Ca2AuGa in Amm2, (010) surface plane, 6.1 Å thick film; hybrid DFT (HSE06); work function 3.2 eV
Pt3Ni in R-3m, (11-20) surface plane, 8.2 Å thick film; DFT (r2SCAN); work function 4.9 eV
CaPtP in P-6m2, (11-20) surface plane, 4.0 Å thick film; DFT (r2SCAN); work function 4.0 eV
CsSnBi in P63mc, (10-10) surface, 15.8 Å film; PBEsol+D3(BJ); work function 2.9 eV
La3IrNi2Sn3 in P-62m, (10-10) surface plane, 6.4 Å thick film; DFT (r2SCAN); work function 2.6 eV
SrAl2H2 in P-3m1, (11-20) surface plane, 13.5 Å thick film; DFT-PBEsol; work function 3.8 eV
BaAuO2 in C2/m, (110) surface, 20.6 Å film; DFT (r2SCAN); work function 5.3 eV
Nb2Co3Sn, (10-10) film, thickness: approx. 9 Å, indexing: ordered cell, substitution: Ni for outermost Co; BEEF-vdW; work function 4.5 eV
Ru5Ir in P-62m, (10-10) surface plane, 8.1 Å thick film; hybrid DFT (HSE06); work function 4.3 eV
TiTa2Mo6 in P-31m, (11-20) surface plane, 7.7 Å thick film; DFT (r2SCAN); work function 4.0 eV
B2 LaAg, (110) surface plane, 8.0 Å thick film; DFT (r2SCAN); work function 3.0 eV
SrRh2 in P63/mmc, (10-10) surface plane, 14.0 Å thick film; r2SCAN+SOC; work function 2.5 eV
Ir2Rh in I41/amd, (001) surface plane, 5.7 Å thick film; hybrid DFT (HSE06); work function 5.1 eV
TaW5 in C2/m, (110) surface plane, 9.0 Å thick film; hybrid DFT (HSE06); work function 4.1 eV
Ag6Al, (101) film, t_film ≈ 9 Å, surface ∥ parent {771}_cubic; GAM; work function 4.0 eV
MgZrNi2 in Fm-3m, (110) surface plane, 4.4 Å thick film; DFT-PBEsol; work function 3.7 eV